An O atom (bonded to 2 Ga and 2 Zn; 2.92 Å from the defect) at interstitial H (charge -1; as H on metal; nearest metals Ga at 1.9 Å, In at 1.9 Å, Ga at 3.0 Å, Ga at 3.2 Å and Ga at 3.3 Å) in non-crystalline In–Ga–Zn oxide with [In]:[Ga]:[Zn] = 2:3:1 was studied in DFT-r2SCAN (remark: not checked against measurements; a learned potential made the glass; usually not the lowest form at this charge; without the cell's charged background, about 0.2 eV higher per unit of positive charge; with the core hole its sign may differ), where its ΔE$_B$(O 1s, initial state) with respect to the pristine-film O average equals 0.51 eV and its change in the atom's initial-state O 1s binding energy on introducing the defect equals -0.14 eV.
An O atom (bonded to 2 In, 1 Ga and 1 Zn; 3.08 Å from the defect) at an O vacancy (charge 0; the missing O was bonded to 1 In, 1 Ga and 2 Zn; nearest metals Ga at 1.5 Å, Zn at 1.7 Å, Zn at 2.1 Å, In at 2.4 Å and Zn at 3.4 Å) in amorphous In-Ga-Zn oxide (In:Ga:Zn = 4:2:3) was studied in DFT-r2SCAN (remark: not checked against measurements; a learned potential made the glass; with the core hole its sign may differ), where its ΔE$_B$(O 1s, initial state) with respect to the pristine-film O average equals 0.07 eV and its change in the atom's initial-state O 1s binding energy on introducing the defect equals -0.13 eV.
An O atom (bonded to 1 In and 2 Ga; 2.87 Å from the defect) at interstitial H (charge +1; as a hydroxyl; nearest metals In at 2.7 Å, In at 2.8 Å, Zn at 2.9 Å, Zn at 2.9 Å and Ga at 3.1 Å) in non-crystalline In–Ga–Zn oxide with [In]:[Ga]:[Zn] = 1:1:2 was studied in DFT-r2SCAN (remark: not checked against measurements; a learned potential made the glass; without the cell's charged background, about 0.2 eV higher per unit of positive charge; with the core hole its sign may differ), where its ΔE$_B$(O 1s, initial state) with respect to the pristine-film O average equals 0.56 eV and its change in the atom's initial-state O 1s binding energy on introducing the defect equals -0.07 eV.
Within DFT-r2SCAN, an O atom (bonded to 1 Ga and 2 Zn; 3.74 Å from the defect) at interstitial H (charge -1; as a hydroxyl; nearest metals Zn at 2.3 Å, Zn at 2.4 Å, In at 3.0 Å, Ga at 3.0 Å and In at 3.0 Å) in amorphous InGaZnO4 (cooled at 270 K/ps) (remark: not checked against measurements; a learned potential made the glass; metals trap two of the electrons, and in HSE06 such forms are almost never as stable as charge +1; without the cell's charged background, about 0.2 eV higher per unit of positive charge; with the core hole its sign may differ) is found to have a ΔE$_B$(O 1s, initial state) with respect to the pristine-film O average of -0.35 eV and a change in the atom's initial-state O 1s binding energy on introducing the defect of 0.17 eV.
Within DFT-r2SCAN, an O atom (bonded to 3 In and 1 Zn; to 4 In without the defect; 3.03 Å from the defect) at an O vacancy (charge +2; the missing O was bonded to 4 In; nearest metals In at 2.4 Å, In at 2.4 Å, In at 2.7 Å, In at 2.9 Å and Zn at 3.6 Å) in amorphous In-Zn oxide (In:Zn = 2:1) (remark: not checked against measurements; a learned potential made the glass; without the cell's charged background, about 0.2 eV higher per unit of positive charge; with the core hole its sign may differ) is found to have a ΔE$_B$(O 1s, initial state) with respect to the pristine-film O average of 0.28 eV and a change in the atom's initial-state O 1s binding energy on introducing the defect of -0.14 eV.
An O atom (bonded to 3 In and 1 Zn; 2.94 Å from the defect) at an O vacancy with one H 2.1 Å away (charge -1; as H on metal; the missing O was bonded to 3 In and 1 Zn; the metals nearest to the vacant site are In at 1.6 Å, In at 1.8 Å, Zn at 2.4 Å, In at 2.8 Å and In at 3.5 Å) in non-crystalline In–Ga–Zn oxide with [In]:[Ga]:[Zn] = 10:1:1 was studied in DFT-r2SCAN (remark: not checked against measurements; a learned potential made the glass; it may ionize in a larger cell; metals trap two of the electrons, and in HSE06 such forms are almost never as stable as charge +1; without the cell's charged background, about 0.2 eV higher per unit of positive charge; with the core hole its sign may differ), where its ΔE$_B$(O 1s, initial state) with respect to the pristine-film O average equals -0.10 eV and its change in the atom's initial-state O 1s binding energy on introducing the defect equals 0.18 eV.
An O atom (bonded to 3 In and 1 Zn; 2.71 Å from the defect) at an O vacancy (charge 0; the missing O was bonded to 2 In and 2 Zn; nearest metals In at 1.6 Å, In at 1.9 Å, Zn at 2.3 Å, Zn at 2.7 Å and Zn at 2.9 Å) in non-crystalline In–Ga–Zn oxide with [In]:[Ga]:[Zn] = 5:1:6 was studied in DFT-r2SCAN (remark: not checked against measurements; a learned potential made the glass; with the core hole its sign may differ), where its ΔE$_B$(O 1s, initial state) with respect to the pristine-film O average equals -0.32 eV and its change in the atom's initial-state O 1s binding energy on introducing the defect equals 0.13 eV.
An O atom (neighbours Zn at 2.04 Å (which has 5 O), In at 2.07 Å (4 O), In at 2.12 Å (5 O), Zn at 2.14 Å (5 O); 2.73 Å from the defect) at an O vacancy (charge 0; the missing O was bonded to 2 In and 1 Zn; nearest metals In at 1.7 Å, In at 2.2 Å, Zn at 2.4 Å, In at 3.0 Å and In at 3.1 Å) in non-crystalline In–Ga–Zn oxide with [In]:[Ga]:[Zn] = 2:1:3 was studied in DFT-r2SCAN (remark: not checked against measurements; a learned potential made the glass; with the core hole its sign may differ), where its ΔE$_B$(O 1s, initial state) with respect to the pristine-film O average equals 0.15 eV and its change in the atom's initial-state O 1s binding energy on introducing the defect equals 0.27 eV.
Within DFT-r2SCAN, an O atom (bonded to 2 Ga and 2 Zn; 1.85 Å from the defect) at an O vacancy holding one H (charge -1; as H on metal; the missing O was bonded to 3 Ga; nearest metals Ga at 1.5 Å, Ga at 1.9 Å, Ga at 2.0 Å, Zn at 2.5 Å and Zn at 3.4 Å) in non-crystalline Ga-Zn oxide of metal composition Ga:Zn = 1:2 (remark: not checked against measurements; a learned potential made the glass; it may ionize in a larger cell; metals trap two of the electrons, and in HSE06 such forms are almost never as stable as charge +1; without the cell's charged background, about 0.2 eV higher per unit of positive charge; with the core hole its sign may differ) is found to have a ΔE$_B$(O 1s, initial state) with respect to the pristine-film O average of 0.01 eV and a change in the atom's initial-state O 1s binding energy on introducing the defect of -0.18 eV.
An O atom (bonded to 4 In; 2.70 Å from the defect) at an O vacancy holding one H (charge +1; as H on metal; the missing O was bonded to 4 In; nearest metals In at 2.0 Å, In at 2.3 Å, In at 2.5 Å, In at 2.9 Å and Zn at 3.4 Å) in amorphous In-Zn oxide (In:Zn = 5:1) was studied in DFT-r2SCAN (remark: not checked against measurements; a learned potential made the glass; without the cell's charged background, about 0.2 eV higher per unit of positive charge; with the core hole its sign may differ), where its ΔE$_B$(O 1s, initial state) with respect to the pristine-film O average equals 0.23 eV and its change in the atom's initial-state O 1s binding energy on introducing the defect equals 0.13 eV.
Within DFT-r2SCAN, an O atom (bonded to 2 In and 1 Ga; 3.36 Å from the defect) at interstitial H (charge -1; as a hydroxyl; nearest metals Ga at 2.4 Å, In at 2.4 Å, In at 2.5 Å, In at 2.7 Å and In at 3.5 Å) in non-crystalline In-Ga oxide of metal composition In:Ga = 3:1 (remark: not checked against measurements; a learned potential made the glass; metals trap two of the electrons, and in HSE06 such forms are almost never as stable as charge +1; includes a lasting rearrangement of the glass; without the cell's charged background, about 0.2 eV higher per unit of positive charge; with the core hole its sign may differ) is found to have a ΔE$_B$(O 1s, initial state) with respect to the pristine-film O average of -0.23 eV and a change in the atom's initial-state O 1s binding energy on introducing the defect of -0.28 eV.
An O atom (of a hydroxyl; neighbours Ga at 1.96 Å (which has 5 O), Zn at 2.06 Å (3 O); H at 0.969 Å; 0.97 Å from the defect) at interstitial H (charge -1; as a hydroxyl; nearest metals Zn at 2.5 Å, Ga at 2.5 Å, Ga at 2.6 Å, Zn at 2.9 Å and Ga at 3.1 Å) in amorphous In-Ga-Zn oxide (In:Ga:Zn = 1:2:1) was studied in DFT-r2SCAN (remark: not checked against measurements; a learned potential made the glass; it may ionize in a larger cell; metals trap two of the electrons, and in HSE06 such forms are almost never as stable as charge +1; includes a lasting rearrangement of the glass; without the cell's charged background, about 0.2 eV higher per unit of positive charge; with the core hole its sign may differ), where its ΔE$_B$(O 1s, initial state) with respect to the pristine-film O average equals -0.30 eV and its change in the atom's initial-state O 1s binding energy on introducing the defect equals -0.43 eV.
An O atom (bonded to 2 In and 2 Zn; 2.92 Å from the defect) at interstitial H (charge -1; as H on metal; nearest metals Zn at 1.6 Å, Zn at 1.7 Å, Ga at 3.0 Å, Ga at 3.1 Å and Zn at 3.6 Å) in non-crystalline In–Ga–Zn oxide with [In]:[Ga]:[Zn] = 1:1:4 was studied in DFT-r2SCAN (remark: not checked against measurements; a learned potential made the glass; usually not the lowest form at this charge; without the cell's charged background, about 0.2 eV higher per unit of positive charge; with the core hole its sign may differ), where its ΔE$_B$(O 1s, initial state) with respect to the pristine-film O average equals 0.11 eV and its change in the atom's initial-state O 1s binding energy on introducing the defect equals -0.01 eV.
Within DFT-r2SCAN, an O atom (bonded to 1 In, 1 Ga and 2 Zn; 3.49 Å from the defect) at interstitial H (charge -1; as a hydroxyl; nearest metals Ga at 2.4 Å, Ga at 2.5 Å, In at 2.6 Å, In at 2.7 Å and Zn at 3.2 Å) in non-crystalline In–Ga–Zn oxide with [In]:[Ga]:[Zn] = 3:1:2 (remark: not checked against measurements; a learned potential made the glass; it may ionize in a larger cell; metals trap two of the electrons, and in HSE06 such forms are almost never as stable as charge +1; without the cell's charged background, about 0.2 eV higher per unit of positive charge; with the core hole its sign may differ) is found to have a ΔE$_B$(O 1s, initial state) with respect to the pristine-film O average of 0.07 eV and a change in the atom's initial-state O 1s binding energy on introducing the defect of -0.07 eV.
An O atom (bonded to 1 Ga and 3 Zn; to 1 Ga and 2 Zn without the defect; 3.43 Å from the defect) at interstitial H (charge -1; as H on metal; nearest metals Ga at 1.6 Å, Zn at 2.1 Å, Ga at 2.3 Å, Ga at 2.9 Å and Ga at 3.1 Å) in non-crystalline Ga-Zn oxide of metal composition Ga:Zn = 2:1 was studied in DFT-r2SCAN (remark: not checked against measurements; a learned potential made the glass; usually not the lowest form at this charge; includes a lasting rearrangement of the glass; without the cell's charged background, about 0.2 eV higher per unit of positive charge; with the core hole its sign may differ), where its ΔE$_B$(O 1s, initial state) with respect to the pristine-film O average equals -0.02 eV and its change in the atom's initial-state O 1s binding energy on introducing the defect equals 0.05 eV.
An O atom (bonded to 3 Ga; 3.36 Å from the defect) at an O vacancy (charge +2; the missing O was bonded to 3 Ga; nearest metals Ga at 1.8 Å, Ga at 1.9 Å, Ga at 2.6 Å, Ga at 3.2 Å and Ga at 3.3 Å) in non-crystalline Ga-Zn oxide of metal composition Ga:Zn = 5:1 was studied in DFT-r2SCAN (remark: not checked against measurements; a learned potential made the glass; includes a lasting rearrangement of the glass; without the cell's charged background, about 0.2 eV higher per unit of positive charge; with the core hole its sign may differ), where its ΔE$_B$(O 1s, initial state) with respect to the pristine-film O average equals 0.58 eV and its change in the atom's initial-state O 1s binding energy on introducing the defect equals 0.22 eV.
Within DFT-r2SCAN, an O atom (bonded to 4 Zn; 3.13 Å from the defect) at interstitial H (charge -1; as a hydroxyl; nearest metals Zn at 2.3 Å, Zn at 2.4 Å, Zn at 2.5 Å, Ga at 2.5 Å and Zn at 2.7 Å) in non-crystalline Ga-Zn oxide of metal composition Ga:Zn = 1:5 (remark: not checked against measurements; a learned potential made the glass; metals trap two of the electrons, and in HSE06 such forms are almost never as stable as charge +1; includes a lasting rearrangement of the glass; without the cell's charged background, about 0.2 eV higher per unit of positive charge; with the core hole its sign may differ) is found to have a ΔE$_B$(O 1s, initial state) with respect to the pristine-film O average of -0.12 eV and a change in the atom's initial-state O 1s binding energy on introducing the defect of -0.67 eV.
Within DFT-r2SCAN, an O atom (bonded to 1 In, 1 Ga and 2 Zn; 2.84 Å from the defect) at an O vacancy (charge 0; the missing O was bonded to 1 Ga and 3 Zn; nearest metals Zn at 1.2 Å, Ga at 1.9 Å, Zn at 2.3 Å, Zn at 2.6 Å and Zn at 3.6 Å) in amorphous In-Ga-Zn oxide (In:Ga:Zn = 2:1:2) (remark: not checked against measurements; a learned potential made the glass; with the core hole its sign may differ) is found to have a ΔE$_B$(O 1s, initial state) with respect to the pristine-film O average of -0.14 eV and a change in the atom's initial-state O 1s binding energy on introducing the defect of 0.35 eV.
An O atom (bonded to 2 In and 1 Ga; 2.67 Å from the defect) at interstitial H (charge -1; as a hydroxyl; nearest metals Ga at 2.5 Å, In at 2.6 Å, Ga at 2.8 Å, In at 2.9 Å and Ga at 2.9 Å) in amorphous In-Ga oxide (In:Ga = 1:2) was studied in DFT-r2SCAN (remark: not checked against measurements; a learned potential made the glass; metals trap two of the electrons, and in HSE06 such forms are almost never as stable as charge +1; includes a lasting rearrangement of the glass; without the cell's charged background, about 0.2 eV higher per unit of positive charge; with the core hole its sign may differ), where its ΔE$_B$(O 1s, initial state) with respect to the pristine-film O average equals 0.10 eV and its change in the atom's initial-state O 1s binding energy on introducing the defect equals 0.68 eV.
An O atom (bonded to 1 In, 1 Ga and 1 Zn; 3.99 Å from the defect) at interstitial H (charge +1; as a hydroxyl; nearest metals Zn at 2.4 Å, In at 2.5 Å, Zn at 2.5 Å, Ga at 2.6 Å and Zn at 2.7 Å) in non-crystalline In–Ga–Zn oxide with [In]:[Ga]:[Zn] = 3:2:1 was studied in DFT-r2SCAN (remark: not checked against measurements; a learned potential made the glass; without the cell's charged background, about 0.2 eV higher per unit of positive charge; with the core hole its sign may differ), where its ΔE$_B$(O 1s, initial state) with respect to the pristine-film O average equals -0.15 eV and its change in the atom's initial-state O 1s binding energy on introducing the defect equals 0.05 eV.
An O atom (bonded to 4 Zn; 3.94 Å from the defect) at an O vacancy (charge +2; the missing O was bonded to 4 Zn; nearest metals Zn at 2.2 Å, Zn at 2.4 Å, Zn at 2.5 Å, Zn at 2.8 Å and Zn at 3.5 Å) in amorphous In-Zn oxide (In:Zn = 1:3) was studied in DFT-r2SCAN (remark: not checked against measurements; a learned potential made the glass; without the cell's charged background, about 0.2 eV higher per unit of positive charge; with the core hole its sign may differ), where its ΔE$_B$(O 1s, initial state) with respect to the pristine-film O average equals 0.20 eV and its change in the atom's initial-state O 1s binding energy on introducing the defect equals 0.19 eV.
Within DFT-r2SCAN, an O atom (bonded to 1 Ga and 2 Zn; 3.31 Å from the defect) at an O vacancy (charge 0; the missing O was bonded to 4 Zn; nearest metals Zn at 1.8 Å, Zn at 1.8 Å, Zn at 1.9 Å, Zn at 3.0 Å and Ga at 3.3 Å) in non-crystalline Ga-Zn oxide of metal composition Ga:Zn = 1:1 (remark: not checked against measurements; a learned potential made the glass; with the core hole its sign may differ) is found to have a ΔE$_B$(O 1s, initial state) with respect to the pristine-film O average of -0.25 eV and a change in the atom's initial-state O 1s binding energy on introducing the defect of 0.08 eV.
Within DFT-r2SCAN, an O atom (bonded to 4 Zn; 3.53 Å from the defect) at an O vacancy (charge 0; the missing O was bonded to 4 Zn; nearest metals Zn at 1.7 Å, Zn at 1.7 Å, Zn at 1.8 Å, Zn at 2.4 Å and Zn at 3.2 Å) in non-crystalline In-Zn oxide of metal composition In:Zn = 1:5 (remark: not checked against measurements; a learned potential made the glass; with the core hole its sign may differ) is found to have a ΔE$_B$(O 1s, initial state) with respect to the pristine-film O average of -0.37 eV and a change in the atom's initial-state O 1s binding energy on introducing the defect of 0.07 eV.
Within DFT-r2SCAN, an O atom (bonded to 1 In, 1 Ga and 1 Zn; 3.89 Å from the defect) at interstitial H (charge -1; as H on metal; nearest metals Ga at 1.8 Å, In at 1.9 Å, Zn at 3.0 Å, In at 3.4 Å and In at 3.4 Å) in non-crystalline In–Ga–Zn oxide with [In]:[Ga]:[Zn] = 3:1:1 (remark: not checked against measurements; a learned potential made the glass; usually not the lowest form at this charge; without the cell's charged background, about 0.2 eV higher per unit of positive charge; with the core hole its sign may differ) is found to have a ΔE$_B$(O 1s, initial state) with respect to the pristine-film O average of -0.62 eV and a change in the atom's initial-state O 1s binding energy on introducing the defect of -0.42 eV.